Computed values

| Crystal | Space group | Method | Result |
|---|---|---|---|
| Ca8Bi4H2O | I4/mmm, tetragonal | r2SCAN+rVV10 | average Bader charge of Ca 1.40 e; average Bader charge of Bi -2.00 e; average Bader charge of O -1.56 e; average Bader charge of H -0.81 e |
| SrAgGe2 | P2_1/m, monoclinic | r²SCAN | average Bader charge of Sr 1.39 e; average Bader charge of Ag -0.31 e; average Bader charge of Ge -0.54 e |
| In6S7 | P2_1/m, monoclinic | r²SCAN | average Bader charge of In 1.17 e; average Bader charge of S -1.00 e |
| YAuGa4 | Cmcm, orthorhombic | r²SCAN | average Bader charge of Y 1.64 e; average Bader charge of Au -1.30 e; average Bader charge of Ga -0.08 e |
| Ba2ScZrS6 | P21/c | r2SCAN+rVV10 | average Bader charge of Ba 1.54 e; average Bader charge of Sc 1.86 e; average Bader charge of Zr 2.21 e; average Bader charge of S -1.19 e |
| FrSc5Te8 | C2/m, monoclinic | r2SCAN+rVV10 | average Bader charge of Fr 0.80 e; average Bader charge of Sc 1.69 e; average Bader charge of Te -1.16 e |
| skutterudite IrAs3 | - | r²SCAN | average Bader charge of Ir -0.26 e; average Bader charge of As 0.09 e |
| LiSb2F7 | Pnma, orthorhombic | r2SCAN+rVV10 | average Bader charge of Li 0.92 e; average Bader charge of Sb 2.25 e; average Bader charge of F -0.78 e |
| Fe5Zn4 | I4/mmm, tetragonal | r²SCAN | average Bader charge of Fe 0.06 e; average Bader charge of Zn -0.08 e |
| C5H4AgF3N2O3S | C2/c, monoclinic | r2SCAN+rVV10 | average Bader charge of Ag 0.68 e; average Bader charge of C 0.58 e; average Bader charge of O -1.39 e; average Bader charge of N -0.72 e; average Bader charge of H 0.14 e; average Bader charge of S 3.49 e |
| Cs2BeS2 | P21/c | r2SCAN+rVV10 | average Bader charge of Cs 0.80 e; average Bader charge of Be 1.66 e; average Bader charge of S -1.63 e |
| C14H17NO2 | P2_1, monoclinic | r2SCAN+rVV10 | average Bader charge of C 0.18 e; average Bader charge of H 0.07 e; average Bader charge of O -1.22 e; average Bader charge of N -1.27 e |
| ScPuF6 | Fm-3m, cubic | r2SCAN+U | average Bader charge of Sc 2.28 e; average Bader charge of Pu 2.39 e; average Bader charge of F -0.78 e |
| WMo2Ga8 | C2/m, monoclinic | r²SCAN | average Bader charge of W -0.01 e; average Bader charge of Mo 0.09 e; average Bader charge of Ga -0.02 e |
| LaAu6Al4 | P-6m2, hexagonal | r²SCAN | average Bader charge of La 1.63 e; average Bader charge of Au -1.40 e; average Bader charge of Al 1.70 e |
| Sr2PtSi3 | Fmmm, orthorhombic | r²SCAN | average Bader charge of Sr 1.41 e; average Bader charge of Pt -1.75 e; average Bader charge of Si -0.36 e |
| ordered Hf0.5Zr0.5O2 | P-4m2, tetragonal | r²SCAN | average Bader charge of Hf 2.74 e; average Bader charge of Zr 2.70 e; average Bader charge of O -1.36 e |
| Pd3Sn2As | Cmc2_1, orthorhombic | r²SCAN | average Bader charge of Pd -0.41 e; average Bader charge of Sn 0.64 e; average Bader charge of As -0.05 e |
| Tl4InF5 | I4, tetragonal | r²SCAN | average Bader charge of Tl 0.75 e; average Bader charge of In 1.08 e; average Bader charge of F -0.82 e |
| PdBi | P2_1/c, monoclinic | r²SCAN | average Bader charge of Pd -0.41 e; average Bader charge of Bi 0.41 e |
| FrBiHgTe3 | Cmcm, orthorhombic | r2SCAN+rVV10 | average Bader charge of Fr 0.78 e; average Bader charge of Bi 0.88 e; average Bader charge of Hg 0.08 e; average Bader charge of Te -0.58 e |
| PbZn2F6 | P-31m, trigonal | r²SCAN | average Bader charge of Pb 1.66 e; average Bader charge of Zn 1.51 e; average Bader charge of F -0.78 e |
| CuMgInF6 | P4_2nm, tetragonal | r²SCAN | average Bader charge of Cu 0.87 e; average Bader charge of Mg 1.80 e; average Bader charge of In 2.19 e; average Bader charge of F -0.81 e |
| Rb6MnI8 | R-3, rhombohedral | r2SCAN+U+rVV10 | average Bader charge of Rb 0.82 e; average Bader charge of Mn 1.24 e; average Bader charge of I -0.77 e |